N12-SX run on Li3Sb in Fm-3m finished: computed E_gap = 0.9 eV [experimental value: band gap = 1.25 eV (β)]
GGA-PBEsol run on ordered AgGe₀.₅Si₀.₅S₂ in Fmm2 finished: computed E_gap = 1.0 eV
r2SCAN meta-GGA run on ordered Hf₀.₅Ti₀.₅MoN in Pm finished: computed E_gap = 0.0 eV
HSE06 hybrid DFT run on CdRb₂F₄ in I4/mmm, ε_biax = +0.8% in the (001) plane finished: computed E_gap = 5.9 eV
HSE06 hybrid DFT run on GaYSc₂N₄ in C2/m, constrained to the Sc₂InGaN₄ lattice finished: computed E_gap = 1.6 eV
optB88-vdW run on SnLu₂Se in R3̄m (remark: doubtful: the cell isn't fully relaxed) finished: computed E_gap = 0.0 eV
DFT-LDA run on AlGa₂As₃ in P3m1 finished: computed E_gap = 0.6 eV
HSE06 hybrid DFT run on Ni₂BaP₂ in I4/mmm, (001)-plane biaxial strain: +3.6%, cell clamped out of plane (remark: doubtful: it relaxed to a cell whose proportions differ from the given one's by over 8%) finished: computed E_gap = 0.0 eV [experimental value: unstrained Ni2BaP2 (122 type, I4/mmm): band gap = 0 eV (a metal, no gap)]
HSE06 hybrid DFT run on ordered CsCo₂Se₁.₅S₀.₅ in Amm2 finished: computed E_gap = 0.0 eV
DFT-LDA run on GaCaN in P4/nmm finished: computed E_gap = 0.0 eV
SCAN run on In₅Ti₃ in Pmmm finished: computed E_gap = 0.0 eV
Hartree-Fock run on LuAlWO6 in P312, on the lattice of LaAlWO6 finished: computed E_gap = 12.7 eV
sX-LDA run on FeSi in Pm-3m finished: computed E_gap = 0.0 eV [experimental value: FeSi (cubic, P213): band gap = 0.06 eV (approximate, below 100 K; gap closes at higher temperature)]
HSE06 hybrid DFT run on ordered In₀.₇₅Al₀.₂₅P₀.₅Sb₀.₅ in Pm finished: computed E_gap = 0.6 eV
MS2 run on LiScCuAl in F-43m finished: computed E_gap = 0.0 eV
DD-RSH-CAM run on Zn₃Hg₂MgTe₆ in P3m1, -2.4% [0001] uniaxial strain finished: computed E_gap = 1.5 eV